Simulation summary

Task: estimate the PBEsol (partly with r²SCAN force constants) + T-matrix and Boltzmann transport result for substitutional Ru (Ru_C) in cubic diamond (carbon) (defect conc. 1E20/cm³, charge 0) (remark: the same calculation in r2SCAN missed its lab check; from a small supercell, whose images affect the defect strongly).
Answer: lattice thermal conductivity at 300 K (with only the defect's mass change) 548 W/(m K) and lattice thermal conductivity at 300 K (with only the defect's force-constant change) 993 W/(m K)

Q: What does r²SCAN+rVV10 give for Ga adatom on free-standing DV-graphene with 4 rim C atoms exchanged for N (remark: this method missed its lab check)?
A: The binding energy (at its deepest site, against the free atom, positive if bound) is 5.36 eV, the energy relative to bulk Ga (at its deepest site) is -2.33 eV and the energy relative to an adatom on the pristine sheet (at its deepest site) is -4.37 eV.

Task: estimate the transition-state theory with Eckart tunneling on r²SCAN-D4//ωB97X-D3(BJ) result for the gas-phase ligand-exchange reaction PtCl2(CO)2 + Zn(C2H5)2 → Pt(C2H5)Cl(CO)2 + Zn(C2H5)Cl (remark: not checked against measurements).
Answer: log10 of the rate constant in cm³ molecule⁻¹ s⁻¹ (100 °C, high-pressure limit) -17.8, log10 of the rate constant in cm³ molecule⁻¹ s⁻¹ (200 °C, high-pressure limit) -17.4, log10 of the rate constant in cm³ molecule⁻¹ s⁻¹ (300 °C, high-pressure limit) -17.1 and log10 of the rate constant in cm³ molecule⁻¹ s⁻¹ (400 °C, high-pressure limit) -16.9

Task: estimate the r²SCAN + T-matrix and Boltzmann transport result for Ti on Ga's site in zinc-blende GaP [F-43m] (charge +1, no free-carrier scattering, 1e20 defects/cm³) (remark: this method missed its lab check on dopants that give free carriers; the defect's scattering is probably a little low).
Answer: lattice thermal conductivity at 200 K 70.4 W/(m K), lattice thermal conductivity at 400 K 39.4 W/(m K) and lattice thermal conductivity at 600 K 27.8 W/(m K)

Task: estimate the ωB97M-V/SMD//B3LYP-D4 result for the process H2O2 + GeF3(GeH3) → H2O + GeF3(OGeH3) in the aqueous phase (1 M undissociated species in pure water, implicit solvent only) (remark: checked against only a few measurements).
Answer: Gibbs energy of reaction at 25 °C -328.0 kJ/mol and electronic energy of reaction -341.6 kJ/mol

Q: What does r²SCAN ΔSCF on HSE06 geometries give for a Ge atom (bonded to 3 Si at 2.39 to 2.46 Å and 1 Ge at 2.49 Å; 0.5 Å into the Si0.5Ge0.5 from the interface) in a stack of SiO2 on Si0.5Ge0.5(001) strained to Si (remark: atoms' shifts narrowly missed their lab check; one small model of the interface; the alloy is an ordered stand-in)?
A: The core-level Ge 2p binding-energy shift (relative to the mean line inside the Si0.5Ge0.5) is 0.09 eV.

Q: What does r²SCAN+rVV10 give for the band of the O-H stretch of hydrogen-bonded OH bonded to Si (the lower in wavenumber of 2 such; one mode per cell) at the reacting site after the step O-H* + Mo(NtBu)2(NMe2)2 → O-Mo(NtBu)2(NMe2)* + HNMe2 on (101)-oriented alpha-cristobalite SiO2 with 4.9 Q3 Si-OH surface sites per nm² (cell area 1.6 nm²) (remark: such values missed their lab check in r2SCAN+rVV10; the product may have lower forms; rough for a hydrogen-bonded group)?
A: The anharmonic wavenumber (Morse estimate) is 2725 cm-1.

Task: estimate the DFT-r2SCAN result for a Zn atom (bonded to 5 O; to 4 O without the defect; 3.55 Å from the defect) at interstitial H (charge -1; as H on metal; nearest metals Ga at 1.6 Å, Zn at 2.1 Å, In at 3.1 Å, Zn at 3.2 Å and In at 3.3 Å) in amorphous In-Ga-Zn-O (In:Ga:Zn = 3:1:2) (remark: such values missed their lab check; a learned potential made the glass; usually not the lowest form at this charge; includes a lasting rearrangement of the glass; the sign means little, as η is near 1).
Answer: quadrupole coupling C_Q of ⁶⁷Zn 18.3 MHz and field-gradient asymmetry η 0.91

Q: What does ωB97X-D3(BJ) give for the gas-phase reaction between MoOCl3 and SiH4 yielding the addition product Mo(SiH3)(OH)Cl3?
A: The Hirshfeld charge on the Mo in the first reactant is 0.76 e, the H-Si distance (reacting bond in the second reactant) is 1.48 Å and the H-Si Mayer bond order (reacting bond in the second reactant) is 0.96.

Q: What does DD-r²SCAN give for a Tc-for-Mg substitution (Tc_Mg) in magnesium oxide [Fm-3m, no. 225] (charge-state-specific ground-state geometry) (remark: the supercell may bias an open shell's anisotropy; not checked against measurements)?
A: The slope of the formation energy with tensile biaxial strain in the (001) plane (charge 0, minimum over orientations) is -64 meV/%, the slope of the formation energy with tensile biaxial strain in the (001) plane (charge 0, maximum over orientations) is -33 meV/%, the slope of the formation energy with tensile strain under uniaxial stress along [110] (charge 0, minimum over orientations) is -30 meV/% and the slope of the formation energy with tensile strain under uniaxial stress along [110] (charge 0, maximum over orientations) is -15 meV/%.

Q: What does DFT-r2SCAN give for the •Si≡Si3 defect near the Al2O3/Si(001) interface (0.9 Å into the Si from interface 1, the upper (001) face of Si against Al2O3, total charge 0, reaction: Si• + NH3 → Si-NH2 + H) (remark: one path at one site in one model; the bonds that change differ from those named; the released atom ends up bonded, not free; not checked against measurements)?
A: The energy of the initial state relative to the neutral dangling bond alone and NH3 in the gas is -0.30 eV and the energy of the transition state relative to the neutral dangling bond alone and NH3 in the gas is 1.43 eV.

Task: estimate the r²SCAN + T-matrix and Boltzmann transport result for a Zn-for-C substitution (Zn_C) in 3C-silicon carbide [F-43m, no. 216] (defect density 1e20 cm-3, +1 charge state, 3 unpaired spins, electron-phonon scattering not included) (remark: this method missed its lab check on dopants that give free carriers; leaves out scattering by the defect's spin or reorientation; may not be converged in the phonon mesh).
Answer: lattice thermal conductivity at 300 K (with only the defect's mass change) 253 W/(m K)

Task: estimate the scalar-relativistic CCSD(T) result for an isolated neutral Mn–Os atom pair (lowest-energy electronic solution found, head-on encounter, energy as E_CM) (remark: not checked against measurements; lacks spin-orbit coupling, which matters here).
Answer: distance of closest approach (at 1 eV) 1.821 Å, distance of closest approach (at 30 eV) 1.276 Å and distance of closest approach (at 100 eV) 1.056 Å

Task: estimate the optB88-vdW//r²SCAN+rVV10 result for the reaction HfCp(NMe2)3 → Hf(C5H5)(NMe2)2* + NMe2* (HfCp(NMe2)3 = (cyclopentadienyl)tris(dimethylamido)hafnium) at a full inhibitor layer of hexanethiol (bound by HexSH → C6H13S* + ½ H2; 6.1 per nm²) on bare W(110) (1.48 nm² cell) (remark: not checked against measurements; a structure isn't fully relaxed; a surface atom is drawn up, over an unknown barrier; from a constrained structure, not a true saddle).
Answer: transition-state energy (relative to the separated reactants) 9.70 eV, activation barrier (from the adsorbed state) 10.27 eV and shift of the transition-state energy by the inhibitor (inhibited less uninhibited surface, each at its best site) 11.93 eV

Q: What does CCSD(T)//ωB97X-D3(BJ) give for the reaction W(NH2)2(g) + e⁻ → W(NH2)⁺(g) + NH2(g) + 2e⁻ (remark: not checked against measurements; a ground state's spin is unsure)?
A: The thermochemical threshold energy at 0 K is 10.78 eV.

Q: What does rev-vdW-DF2 give for the reaction Ru(CH2CHCH2)* → Ru* + CH2CHCH2* on Ru(0001) (remark: this method puts whole depositions too far uphill)?
A: The reaction energy (each species adsorbed separately) is -0.08 eV.

Q: What does r²SCAN + T-matrix and Boltzmann transport give for P on Al's site in α-Al2O3 [R-3c] (charge +2, no free-carrier scattering, 1e20 defects/cm³, 300 K, relaxation-time approximation) (remark: this method missed its lab check on dopants that give free carriers; the defect's scattering is probably a little low)?
A: The phonon frequency (below which 50% of the heat is carried) is 4.5 THz and the phonon mean free path (below which 50% of the heat is carried) is 65 nm.

Task: estimate the DFT-r2SCAN result for an O atom (bonded to 4 In; 3.40 Å from the defect) at an O vacancy (charge 0; the missing O was bonded to 3 In; nearest metals In at 1.5 Å, In at 1.8 Å, In at 3.0 Å, In at 3.6 Å and In at 3.7 Å) in a-In2O3 (remark: not checked against measurements; a learned potential made the glass; with the core hole its sign may differ).
Answer: initial-state O 1s binding-energy shift (relative to its element's mean in the defect-free film) -0.07 eV and initial-state O 1s binding-energy shift (relative to the same atom without the defect) -0.16 eV

Q: What does r²SCAN+rVV10 give for orthorhombic Pca2_1 HfO2 with La and Al on 3.12% and 3.12% of the cation sites and compensating V_O on 1.56% of the O sites (σ = 0, one Hf30LaAlO63 SQS supercell, coherent polarization reversal with polar/spacer layer exchange) (remark: another path to the same state is lower)?
A: The volume per cation site (at the transition state) is 35.27 Å³ and the calculated band gap (at the transition state) is 4.00 eV.

Task: estimate the ωB97M(2)//PBE0-D3(BJ) result for the gas-phase reaction BH2(NEt2) → BH3 + EtN=CHMe (remark: not checked against measurements).
Answer: reaction enthalpy at 298 K 237.6 kJ/mol

Task: estimate the optB88-vdW//rev-vdW-DF2 result for SiCl2F adsorbed on Si-terminated TaSi2(10-12) (remark: the same calculation in rev-vdW-DF2 missed its lab check).
Answer: formation energy (against HF(g), SiH4(g), HCl(g) and H2(g)) -3.78 eV

Task: estimate the PBE0-D3(BJ)//ωB97X-D3(BJ) result for the gas-phase dissociative ionization e⁻ + LuH → Lu + H⁺ + 2 e⁻ (remark: not checked against measurements; includes a large, rough spin-orbit shift; an atom's spin-orbit lowering may be too small).
Answer: thermochemical threshold energy at 0 K 16.59 eV

Q: What does rev-vdW-DF2//r²SCAN+rVV10 give for the reaction Y* + 3 F* + 2 Sn(acac)2(g) → Y vacancy + YF(acac)2(g) + 2 SnF(acac)(g) at a top Y atom (originally bonded to 8 F) on YF3 (010) (1.66 nm² surface cell) (remark: r2SCAN+rVV10 missed its lab check on which materials etch)?
A: The overall reaction energy per atom removed is 4.03 eV.

Q: What does DFT-PBEsol give for NiAs-type NiBi [P63/mmc]?
A: The lattice constant a is 4.1075 Å and the lattice constant c is 5.1647 Å.
Measurements on NiBi (P63/mmc) find a = 4.078, c = 5.371 Å (NiAs type).

Task: estimate the one-shot HSE06 on r²SCAN+rVV10 orbitals and geometries result for a free-standing (-111) film of 5 cation layers cut from monoclinic (P21/c) Hf0.5Zr0.5O2 (Hf and Zr in alternate planes, at +3% biaxial strain, bare) (remark: not checked against measurements; the k-mesh can miss a band edge).
Answer: ionisation energy (mean of both faces) 7.46 eV, electron affinity (mean of both faces) 2.21 eV and calculated band gap (counting any surface states) 5.25 eV

Task: estimate the RPBE on r²SCAN+rVV10 geometries result for a ferroelectric Pca2_1 Hf0.5Zr0.5O2(001) film sandwiched between Mo(110) electrodes under short-circuit conditions (8 cation planes thick, ordered alloy, bcc Mo strained to fit the film, abrupt single-domain model, polarization counted from cubic fluorite, with Al in place of all the outermost cations and 1/2 O removed for each outermost cation at its top interface, at the top electrode) (remark: the same calculation in r2SCAN+rVV10 missed its lab check; includes any change in the interface's bonding).
Answer: change in the electron barrier on polarization switching (pointing away from the electrode minus toward it) 1.64 eV

Q: What does transition-state theory on PBE0-D3(BJ) give for the gas-phase reaction Sc(OEt)3 → ScH(OEt)2 + MeCHO (remark: not checked against measurements; the saddle lies below the separated products)?
A: The log10 of the high-pressure rate constant in s⁻¹ (200 °C) is -9.4, the log10 of the high-pressure rate constant in s⁻¹ (300 °C) is -4.5 and the log10 of the high-pressure rate constant in s⁻¹ (400 °C) is -1.2.

Q: What does r²SCAN + T-matrix and Boltzmann transport give for a C-for-Al substitution (C_Al) in zinc-blende aluminum arsenide (charge 0, 1 unpaired e⁻, defect conc. 1E20/cm³) (remark: this method missed its lab check; leaves out scattering by the defect's spin or reorientation; the change in the bonds probably reaches beyond the atoms calculated)?
A: The mean phonon-defect scattering rate from the mass change alone (0.5 THz) is 0.00062 ns⁻¹, the mean phonon-defect scattering rate from the mass change alone (1 THz) is 0.011 ns⁻¹, the mean phonon-defect scattering rate from the mass change alone (1.5 THz) is 0.062 ns⁻¹, the mean phonon-defect scattering rate from the mass change alone (2 THz) is 0.26 ns⁻¹, the mean phonon-defect scattering rate from the mass change alone (3 THz) is 2.6 ns⁻¹ and the mean phonon-defect scattering rate from the mass change alone (4 THz) is 3.7 ns⁻¹.

Task: estimate the ωB97X-D3(BJ) result for gaseous CdO⁺ (doublet, cation of: cadmium monoxide).
Answer: Cd-O distance 1.987 Å

Q: What does RPBE at r²SCAN's lattice give for the Sb-N pair (Sb_Si–N_i) in diamond cubic silicon [Fd-3m, no. 227] (q = 0, point group Cs)?
A: The mean distance from N to 2 Si neighbours (for the defect's N, 64-site cell, one k-point) is 1.734 Å.

Task: estimate the r²SCAN+rVV10//rev-vdW-DF2 result for Ir(CH3C(O)CC(CH3)O)(acac)2 adsorbed on Ir(111) (acac: acetylacetonate) (remark: the same calculation in rev-vdW-DF2 missed its lab check).
Answer: formation energy (against Ir(s), CH4(g), H2O(g) and H2(g)) 15.75 eV

Task: estimate the DFT-r2SCAN result for N migration by the interstitial mechanism in Al3Sc [Pm-3m] (at the highest saddle for diffusion in three dimensions, N next to 2 Al and 2 Sc).
Answer: shortest N-Al distance 1.79 Å, shortest N-Sc distance 2.13 Å, distance of N from the nearest ideal Al site 1.50 Å and length of N's hop 1.89 Å